Computed values

At the DFT-PBEsol level, In3Ga3P5As (space group P3m1) shows an elastic Debye temperature of 329.1 K. According to SevenNet-0 (machine-learned potential), HfMoC2 (space group R3m) has a formation energy of -0.41 eV per atom. According to PET-OMat-S (machine-learned potential), MgCd4S2Se3 (space group R3m) (remark: without LO-TO splitting) has a highest zone-center phonon of 304 cm⁻¹. According to HISS, Nb3B4 (space group Immm) (shear strain of +4.5% between the [010] and [001] directions) has a calculated band gap of 0.00 eV. In the lab, unstrained Nb3B4 (Immm) shows a band gap of 0 eV (metallic, no gap). According to MS1, ZrW3Se7Te (space group P3m1) has a density of states within about 0.4 eV of the Fermi level of 0.171 states/eV per atom. According to optB86b-vdW, KGeO6I (space group P312) (under uniaxial strain of -1.2% in the [1-100] direction) has an energy relative to the unstrained cell of 0.979 meV/atom and a uniaxial stress, positive in tension of -1.642 GPa. At the DFT-PBEsol level, NaPSe2 (space group R-3m) shows an elastic constant C33 of 74.74 GPa, an elastic constant C44 of 26.38 GPa, a Poisson's ratio (Hill average) of 0.238, a longitudinal speed of sound in a polycrystal of 4.632 km/s, a transverse speed of sound in a polycrystal of 2.717 km/s and an elastic Debye temperature of 324.4 K. According to r2SCAN+SOC, RuCuIr2 (space group Fm-3m) has a density of states within about 0.2 eV of the Fermi level of 0.688 states/eV per atom, a largest spin moment on one atom of 1.736 μB and a largest orbital moment on one atom, in size of 0.113 μB.